According to HISS, an O vacancy with added H and OH near the interface of HfO2/SiO2 on Si(001) (0.1 Å into amorphous SiO2 from interface 1, the upper Si(001) face against SiO2) (remark: one site in one model; shallow levels aren't counted; a lower structure may be missing) has a stable defect charge state q from VBM to CBM of Si of 0.00 e.